Within rev-vdW-DF2, CH$_{2}$CHCCH$_{2}$O(ads) on Ru(10$\bar{1}$1) is found to have a minimum bond length from adsorbed-species carbon to surface ruthenium of 2.05 Å, a minimum bond length from adsorbed-species hydrogen to surface ruthenium of 1.91 Å, a minimum bond length from adsorbed-species oxygen to surface ruthenium of 2.08 Å, a d(C–H) in the adsorbate of 1.17 Å, a longest C-C bond length in the adsorbate of 1.51 Å and a d(C–O) in the adsorbate of 1.44 Å.
Within rev-vdW-DF2, CH$_{3}$CH$_{2}$CH$_{2}$ on the Ru/Si-terminated CsCl-type RuSi(110) surface is found to have a minimum bond length from adsorbed-species carbon to surface ruthenium of 2.23 Å and an internal C-C bond length of the adsorbate of 1.52 Å.
Within rev-vdW-DF2, CO adsorbed on Al-terminated RuAl(100) precovered with 5.6 I per nm² (1.07 nm² cell) (remark: the surface itself rearranges) is found to have a minimum bond length from adsorbed-species carbon to surface ruthenium of 1.85 Å and a d(C–O) in the adsorbate of 1.18 Å.